Computed values

* ZnHgSTe (space group P3m1): B3PW91 computed band gap E$_{g}$ 0.80 eV
* 3R-WSe2 (space group R3m): HSE06@PBE computed band gap E$_{g}$ 1.29 eV [observed: WSe2 (P63/mmc): band gap 1.2 eV (indirect)]
* ordered Zn$_{0.5}$Cd$_{0.5}$Te (space group P$\bar{4}$m2): HSE06@PBE computed band gap E$_{g}$ 1.69 eV
* NbRu2Al (space group P4/mmm): DFT-PBE E$_{f}$ -0.58 eV per atom
* WSSe, isolated sheet, bilayer, parallel stacking, S over W: DFT (LDA) (remark: doubtful) CBM depth below vacuum 3.59 eV
* MoReS2TeSe (space group Pm), 2 + 2 superlattice: PBE+D3(BJ) mean atomic volume 19.0 Å^3/atom
* AlGaCO (space group R3m), (4+4) SL: DFT-PBEsol D(E) averaged from about 0.4 eV below to about 0.4 eV above E$_{F}$ 0.099 states/eV per atom
* B$_{4}$N$_{2}$AsP (space group R3m), (1+1) SL: DFT-PBE mass density 3.922 g cm⁻³, avg. NN distance r$_{NN}$ 1.710 Å, lattice parameter a 2.969 Å, unit-cell parameter c 29.47 Å, avg. distance from P to its 4 NNs 1.896 Å, avg. distance from As to its 4 NNs 1.969 Å
* Al$_{2}$Ga$_{2}$SbAs$_{3}$ (space group P3m1), (2+2) SL: DFT-r2SCAN mean atomic volume 24.3 Å^3/atom
* lead(II) iodide, isolated sheet, 180°-twisted bilayer, I-on-I stacking: DFT (LDA) CBM depth below vacuum 4.03 eV
* RuRhCoNi (space group Pm), (1+1) SL: SCAN net magnetization 0.74 μB per atom
* platinum disulfide, isolated sheet: HSE06@PBE CBM depth below vacuum 4.32 eV